Simulation summary

Task: estimate the r²SCAN+rVV10 on rescaled r²SCAN geometries result for S bound to the N vacancy in TaN (tantalum nitride) (space group P$\bar{6}$2m) (S coordination: 5 Ta + 2 N, vacancy E$_{f}$ included, S ref.: H$_{2}$S with H$_{2}$ evolved, N ref.: pure element) (remark: not checked against measurements).
Answer: heat of solution without zero-point correction 4.37 eV and solution energy E$_{sol}$ with r²SCAN ZPE 4.32 eV

Task: estimate the r²SCAN+rVV10 result for the band of the Mo-Cl stretch of Cl bonded to Mo (one mode per cell) at the reacting site before the step MoO2Cl* → MoO2* + Cl* (earlier: MoO2Cl2 dissociates at its bond to Cl) on bare p(2x2) Ge(100) slab with buckled Ge–Ge dimers (A$_{cell}$ = 1.3 nm²) (remark: not checked against measurements).
Answer: infrared intensity I$_{⊥}$ (per cell, field perpendicular to the surface plane) 44 km/mol

Task: estimate the ωB97M-V/C-PCM//B3LYP-D4 result for water-induced Si–O bond scission in aqueous Si(OH)F$_{2}$-OSiH$_{3}$ (a molecular model of SiO$_{2}$) (in neat water with 4 additional explicit waters, associative route) (remark: this method missed its lab check; the change with temperature is unreliable).
Answer: log10(k$_{Eyring}$/s⁻¹) per bond at 80 °C in pure water 3.0 and log10(k$_{Eyring}$/s⁻¹) per bond at 160 °C in pure water 2.9

Q: What does PBEsol give for a single S adatom on Mo(211) (remark: not checked against measurements)?
A: The adatom adsorption energy, E$_{ads}$ = E(slab+atom) − E(slab) − E(atom) is -6.458 eV.

Q: What does HSE06-D3(BJ) on r²SCAN+rVV10 geometries give for a bilayer of GaSe-type GaInS2 (S-In-Ga-S from the bottom) on PtSe2 in AbC CaaC stacking (site letters run upward, cations lowercase and anions uppercase, layers constrained to equal in-plane lattice constants) (remark: not checked against measurements)?
A: The dipole potential step (upper vacuum relative to lower vacuum) is 440.1 mV.

Task: estimate the PBEsol on r²SCAN+rVV10 geometries result for an M-phase (P21/c) Hf$_{0.5}$Zr$_{0.5}$O$_{2}$ ($\bar{1}$11) film with 6 layers of metal ions and vacuum on both sides (Hf and Zr in alternate planes, with 2 H2O taken up on each face, doped with 2 La for Hf and 1 O vacancy per 44 Å² cell, dopants in the second cation layer at the face with the higher vacuum level before doping) (remark: not checked against measurements; sensitive to the arrangement of H).
Answer: dopant-induced change in the vacuum energy difference across the slab (surface with higher E$_{vac}$ before doping minus the opposite surface) -0.09 eV

Q: What does one-shot HSE06 on r²SCAN+rVV10 orbitals and geometries give for a substrate-free Hf$_{0.5}$Zr$_{0.5}$O$_{2}$ film with a thickness of 6 cation layers, cut parallel to the (010) plane of the polar Pca21 crystal (polar axis c, Hf and Zr in alternate planes, 2×1 cell, bare, doped with 1 Si for Hf per 53 Å² cell, dopants in the second cation layer) (remark: not checked against measurements; the k-mesh can miss a band edge)?
A: The ionisation energy at the face closer to the dopants is 9.00 eV, the ionization potential on the side away from the dopants is 8.87 eV, the depth of the conduction band minimum below the vacuum level of the face near the dopants is 3.93 eV, the far-side electron affinity is 3.80 eV and the calculated energy band gap (counting any surface states) is 5.07 eV.

Q: What does HSE06 on r²SCAN geometries give for an In atom (bonded to 6 O; 3.95 Å from the defect) at interstitial H (charge +1; as a hydroxyl; nearest metals Zn at 2.3 Å, Zn at 2.4 Å, In at 2.5 Å, Zn at 2.5 Å and Zn at 2.6 Å) in non-crystalline In-Zn oxide of metal composition In:Zn = 1:2 (remark: such values missed their lab check, which had only other elements; a learned potential made the glass)?
A: The C_Q (e²qQ/h) of ¹¹⁵In is 231 MHz.

Task: estimate the r²SCAN on HSE06 geometries result for a Cl–La defect pair (Cl$_\text{O}$–La$_\text{Zr}$) in monoclinic zirconia (space group P2$_{1}$/c) (charge +1, spin 1/2, on the O site with 3 Zr at a mean 2.09 Å, about C1 symmetry, nucleus: Cl with 2 O at 2.35 to 2.68 Å, 3 Zr at 2.49 to 2.97 Å and 1 La at 2.84 Å, part of the defect, 2.35 Å from the atom with the most spin) (remark: this charge is never the stable one; the sign means little, as η is near 1).
Answer: C$_{Q}$(³⁵Cl) -20.5 MHz

Q: What does harmonic transition-state theory on r²SCAN+rVV10//rev-vdW-DF2 give for the dissociation of adsorbed SiH$_{3}$CH$_{3}$ into adsorbed CH$_{3}$ and SiH$_{3}$ on the Ni/Si-terminated NiSi(111) surface bearing 1.3 N,N'-diisopropylacetamidinate (iPr-amd) per nm² (1.54 nm² cell, iPr-amd: N,N'-diisopropylacetamidinate) (remark: the same calculation in rev-vdW-DF2 missed its lab check on clean surfaces' barriers; an adsorbed state may be short-lived; only an estimate, as no saddle converged)?
A: The log10 k$_{f}$(200 °C) in s⁻¹ is -0.4, the log10 k$_{f}$(300 °C) in s⁻¹ is 1.5 and the log10 k$_{f}$(400 °C) in s⁻¹ is 2.8.

Q: What does HSE06-D3(BJ)//r²SCAN+rVV10 give for the reaction OH* + phenol → OPh* + H2O (surface group's replacement) on hydroxylated hexagonal La2O3(0001), with 10.0 OH per nm² (1.20 nm² cell) (remark: not checked against measurements; a barrierless path may exist; a higher saddle may lie on the way; the product isn't quite the equation's; the saddle covers only a later part of the step)?
A: The transition-state energy relative to an intermediate is 0.04 eV, the apparent activation energy (TS relative to the separated reactants) is -1.35 eV and the overall reaction barrier, maximum energy rise from any state to a subsequent state, including product desorption is 0.68 eV.

Task: estimate the G0W0@ωB97X-D3(BJ)//ωB97X-D3(BJ) result for gaseous Rh(chd) (name: (1,3-cyclohexadiene)rhodium) (remark: not checked against measurements).
Answer: IE of occupied level 7, numbered from the top with degenerate levels merged 8.3 eV, IE of occupied level 8, numbered from the top with degenerate levels merged 9.0 eV, IE of occupied level 9, numbered from the top with degenerate levels merged 9.8 eV, IE of occupied level 10, numbered from the top with degenerate levels merged 11.1 eV, IE of occupied level 11, numbered from the top with degenerate levels merged 11.8 eV and IE of occupied level 12, numbered from the top with degenerate levels merged 11.8 eV

Q: What does r²SCAN+rVV10 give for a surface O atom (bonded to H and Si, and to Mo of the adsorbate; donating an H bond to O; 0.1 Å below the adsorbate-free surface's top heavy atom) beside intact adsorbed MoCl5 on amorphous SiO$_{2}$ with 4.1 OH groups/nm² (coverage = 0.69/nm2) (remark: one small patch, and a learned potential made the glass; the surface is metastable, as it has a lower form)?
A: The O–H bond length is 1.02 Å, the O–Si bond length is 1.64 Å, the r(O_surf–Mo_ads) is 2.23 Å and the H-bond distance between its own H and the accepting O atom is 1.49 Å.

Task: estimate the r²SCAN on HSE06 geometries result for an Au–Fe defect pair (Au$_\text{Si}$–Fe$_\text{i}$) in Si (silicon) (charge +1, spin 1, about Cs symmetry, nucleus: Si with 4 Si at 2.35 to 2.36 Å, 4.94 Å from the atom with the most spin) (remark: may be spin-contaminated).
Answer: Voronoi spin population of the atom -0.020 electrons

Q: What does r²SCAN-D4/SMD//B3LYP-D4 give for Si–N bond cleavage by aqueous HF$_{2}$⁻ in the silicon nitride cluster model Si(NH$_{2}$)$_{3}$-NH$_{2}$ (4 additional explicit water molecules, 1 M etchant, associative mechanism) (remark: this method missed its lab check; the change with temperature is unreliable; ωB97M-V's Si-N barriers are far below those from measured etch rates)?
A: The lg(k/s⁻¹) per bond from Eyring theory at 80 °C and c(etchant) = 1 mol/L is 7.6.

Task: estimate the HSE06 on r²SCAN geometries result for Ti diffusion by exchange with a vacancy in HfB$_{2}$ (hafnium diboride) (space group P6/mmm) (substitutional on the Hf site, paired with V_Hf) (remark: not checked against measurements; a hybrid on so coarse a k-mesh is unreliable in a metal; activation energies built on it missed their lab check).
Answer: barrier to migration parallel to the (001) plane 6.53 eV

Q: What does rev-vdW-DF2 give for the band of the up-and-down vibration of H bonded to three Ir (one mode per cell) at the reacting site after the step Ru(EtCp)2 → C14H17Ru* + H* (Ru(EtCp)2 dissociates at a C-H bond of an ethyl's CH3) on pristine Ir(111) slab (A$_{cell}$ = 1.0 nm²) (remark: such values missed their lab check in r2SCAN+rVV10; the product may have lower forms)?
A: The harmonic frequency is 1160 cm-1.

Task: estimate the DD-PBE0 on HSE06 geometries result for Ca on Al's site next to Si on Al's site in alpha-Al2O3 (space group R-3c) (charge +1, spin 1/2, about C1 symmetry, nucleus: O with 4 Al at 1.87 to 2.18 Å and 1 O at 2.12 Å, with the most spin).
Answer: isotropic hyperfine parameter a for ¹⁷O -66.6 MHz, axial component of the ¹⁷O hyperfine tensor, (A∥ − A$_{iso}$)/2 -84.8 MHz, electric quadrupole interaction constant eQV_zz/h of O-17 -8.89 MHz and Voronoi spin population of the atom 0.514 electrons

Q: What does r2SCAN give for the recoil ejection of NH from the surface of a-Si$_{2}$N$_{2}$O with surface densities of 1.7 NH$_{2}$, 3.4 OH and 3.4 NH per nm² (whole NH group kicked along the outward surface normal, 2 N–Si bonds to the surface, group's N atom 1.94 Å below the topmost atom, 1.18 nm² cell, 0 K) (remark: not checked against measurements; a learned potential made the glass)?
A: The energy cost of removing a neutral NH group with both fragment and surface held rigid is 7.40 eV.

Task: estimate the HSE06 on r²SCAN geometries result for an In atom (bonded to 5 O and 1 H; to 5 O without the defect; 2.26 Å from the defect) at interstitial H (charge -1; as H on metal; nearest metals Zn at 1.7 Å, In at 1.9 Å, In at 2.3 Å, In at 3.1 Å and In at 3.4 Å) in non-crystalline In-Zn oxide of metal composition In:Zn = 5:1 (remark: such values missed their lab check, which had only other elements; a learned potential made the glass; usually not the lowest form at this charge).
Answer: C_Q (e²qQ/h) of ¹¹⁵In 202 MHz

Task: estimate the ωB97M-V/C-PCM//B3LYP-D4 result for acid hydrolysis of the Si–O bond in the SiO$_{2}$ cluster model Si(OH)$_{3}$-OSiH$_{3}$ by aqueous H$_{3}$O⁺ (associative alternative to the lowest reaction path identified, at 1 M etchant with 4 more explicit waters) (remark: this method missed its lab check; probably too high, as the hydronium must stay beside the bond).
Answer: Gibbs free energy barrier at 25 °C (largest rise from the reactants or any preceding minimum) 92.8 kJ/mol

Task: estimate the HISS result for a Si self-interstitial (Si$_\text{i}$) in 3C-silicon carbide (total spin moment of 1 μB in the +1 charge state and 0 μB in the 0 charge state) (remark: one charge is never the lowest (negative U); this method missed its lab check).
Answer: ε(+/0) − E$_{v}$ 1.90 eV and donor ionization energy (+/0) 0.85 eV

Q: What does ωB97M-V/SMD//B3LYP-D4 give for the Si–N scission reaction between F⁻ and a water-solvated silicon nitride cluster (SiF$_{3}$-N(SiH$_{3}$)$_{2}$) (no explicit water beyond the model, etchant concentration 1 mol·L⁻¹, associative mechanism) (remark: this method missed its lab check; rough, as its top isn't a saddle; with so few waters the barrier may be far off; ωB97M-V's Si-N barriers are far below those from measured etch rates)?
A: The gas-phase electronic energy term in the Gibbs free energy barrier ΔG‡ at 25 °C is 180.6 kJ/mol, the continuum solvation component of the Gibbs free energy barrier at 25 °C is 0.3 kJ/mol, the ZPE contribution to ΔG‡ at 25 °C is -8.1 kJ/mol, the thermal enthalpy term ΔH‡_therm of the Gibbs energy of activation at 25 °C is 4.5 kJ/mol and the entropy correction (-TΔS) to the Gibbs activation energy at 25 °C is -12.1 kJ/mol.

Task: estimate the HSE06 result for an Al–F defect pair (Al$_\text{Sn}$–F$_\text{O}$) in rutile tin dioxide (charge +1, spin 1/2, about Cs symmetry, nucleus: Sn with 6 O at 2.03 to 2.24 Å, 2.24 Å from the atom with the most spin).
Answer: Voronoi spin population of the atom -0.006 electrons, net s-electron spin within the atom's projector augmented-wave sphere -0.002 electrons, integrated p spin density inside the atomic PAW sphere -0.005 electrons, d-orbital spin population in the atom's PAW sphere -0.003 electrons and f-orbital spin population in the atom's PAW sphere 0.001 electrons